r²SCAN run on the Σ5 (310)[001] symmetric tilt grain boundary in bcc W finished: distance from the center of the largest interstitial hole to the nearest nucleus = 2.23 Å
r²SCAN run on (112̄3) twin in MoP (WC prototype) finished: distance from the center of the largest interstitial hole to the nearest nucleus = 2.15 Å
r²SCAN run on bcc niobium Σ17(530)[001] symmetrical tilt grain boundary (remark: may depend on the cell's size) finished: distance from the center of the largest interstitial hole to the nearest nucleus = 2.08 Å
r²SCAN run on the Σ37 (610)[001] symmetric tilt grain boundary in fcc Cu finished: distance from the center of the largest interstitial hole to the nearest nucleus = 2.04 Å
r²SCAN run on Σ85 (13 1 0)[001] symmetric tilt grain boundary in bcc Mo (remark: may depend on the cell's size) finished: distance from the center of the largest interstitial hole to the nearest nucleus = 2.36 Å
r²SCAN run on Σ13 (320)[001] symmetric tilt grain boundary in rock-salt TiC finished: distance from the center of the largest interstitial hole to the nearest nucleus = 1.93 Å
r²SCAN run on the Σ41 (443)[1-10] symmetric tilt grain boundary in CsCl-type IrAl (remark: may depend on the cell's size) finished: distance from the center of the largest interstitial hole to the nearest nucleus = 2.17 Å
r²SCAN run on asymmetric 61.9° grain boundary (1 -5 5)/(-7 -1 1) (Σ17) in L12 Ni3Si (remark: its electronic or magnetic state is unsure) finished: maximum interstitial hole radius, hole centre to nearest atom centre = 1.98 Å
r²SCAN run on asymmetric 51.7° grain boundary (6 -8 5)/(2 0 -1) (Σ25) in fcc Ir finished: maximum interstitial hole radius, hole centre to nearest atom centre = 2.25 Å
r²SCAN run on asymmetrical 22° grain boundary (10 9̄ 1̄ 7)/(5 1̄1 6 7) of hcp Ru finished: maximum interstitial hole radius, hole centre to nearest atom centre = 2.12 Å
r²SCAN run on the Σ15 (5-12)[11-2] symmetric tilt grain boundary in fluorite NiSi2 finished: distance from the center of the largest interstitial hole to the nearest nucleus = 2.41 Å
r²SCAN run on (112̄4)/(112̄4) symmetric tilt interface with common [11̄00] axis between two grains of hcp Hf (remark: a lower structure may exist; may depend on the cell's size; the boundary is a wide layer) finished: distance from the center of the largest interstitial hole to the nearest nucleus = 2.23 Å
r²SCAN run on Σ21 (4-21)[11-2] symmetric tilt grain boundary in bcc Ta finished: distance from the center of the largest interstitial hole to the nearest nucleus = 2.29 Å
r²SCAN run on Σ3 (110) twist grain boundary in rock-salt MgO finished: distance from the center of the largest interstitial hole to the nearest nucleus = 2.38 Å
r²SCAN run on the asymmetric 43.1° grain boundary (3 -15 5)/(13 -9 3) (Σ37) in fcc Rh finished: maximum interstitial hole radius, hole centre to nearest atom centre = 2.22 Å
r²SCAN run on the Lu-rich antiphase boundary on (1 0 1) with displacement vector 1/2[1 -1 0] in L12 Al3Lu finished: maximum interstitial hole radius, hole centre to nearest atom centre = 2.10 Å
r²SCAN run on symmetrical [1̄11] tilt boundary on the (972) plane (Σ = 67) in f.c.c. aluminum finished: distance from the center of the largest interstitial hole to the nearest nucleus = 2.26 Å
r²SCAN run on the (40-45) twin boundary in WC-type TaN (remark: a lower structure may exist) finished: distance from the center of the largest interstitial hole to the nearest nucleus = 2.15 Å
r²SCAN run on (411) twin boundary in rutile SnO2 (remark: a lower structure may exist) finished: distance from the center of the largest interstitial hole to the nearest nucleus = 2.36 Å
r²SCAN run on Σ25 (534)[11-2] symmetric tilt grain boundary in CsCl-type RhAl finished: distance from the center of the largest interstitial hole to the nearest nucleus = 2.09 Å
r²SCAN run on (111) twin interface in TiSi₂ (C54 structure), a, b, c in order of increasing length finished: distance from the center of the largest interstitial hole to the nearest nucleus = 1.95 Å
r²SCAN run on β-Sn (321) twin GB (remark: r2SCAN puts another bulk phase lower; the boundary is a wide layer) finished: distance from the center of the largest interstitial hole to the nearest nucleus = 2.78 Å
r²SCAN run on asymmetric 71° grain boundary (1 0 1)/(-4 3 -5) in D022 Al3Ti finished: maximum interstitial hole radius, hole centre to nearest atom centre = 2.22 Å
r²SCAN run on C11b MoSi₂ (1 0 11)[010] symmetric tilt grain boundary finished: distance from the center of the largest interstitial hole to the nearest nucleus = 2.12 Å
r²SCAN run on asymmetric 60° grain boundary (0 -1 3)/(3 -2 3) in D023 Al3Zr finished: maximum interstitial hole radius, hole centre to nearest atom centre = 2.37 Å
r²SCAN run on diamond-cubic Si Σ3 (331)/(5 5 11)[11̄0] ATGB finished: distance from the center of the largest interstitial hole to the nearest nucleus = 2.60 Å
r²SCAN run on rock-salt TiN Σ3 (221̄)/(001)[11̄0] asymmetric tilt grain boundary finished: distance from the center of the largest interstitial hole to the nearest nucleus = 1.99 Å
r²SCAN run on Σ3 (112)[1-10] symmetric tilt grain boundary in rock-salt HfN finished: distance from the center of the largest interstitial hole to the nearest nucleus = 2.15 Å
r²SCAN run on (011) twin boundary in the monoclinic phase of HfO₂ (remark: may depend on the cell's size) finished: distance from the center of the largest interstitial hole to the nearest nucleus = 2.13 Å
r²SCAN run on asymmetric 46.4° grain boundary (12 -11 5)/(16 -3 -5) (Σ29) in CsCl-type NiAl finished: maximum interstitial hole radius, hole centre to nearest atom centre = 2.05 Å
r²SCAN run on (505̄2) twin plane in WC-type WC finished: distance from the center of the largest interstitial hole to the nearest nucleus = 2.03 Å
r²SCAN run on asymmetric 26.5° grain boundary (7 -12 4)/(-13 -6 2) (Σ19) in fluorite CoSi2 finished: maximum interstitial hole radius, hole centre to nearest atom centre = 2.35 Å